Crystal  Method  Nearest-neighbor Ru distance at the step foot [Å]  q_Bader at the step foot [e]  Absolute value of the Hirshfeld magnetic moment at the step's foot [Bohr magnetons]
isolated Zr adatom at the A step of stepped Ru(0001) (square microfacet)  GGA-PBEsol  2.58  1.23  0.00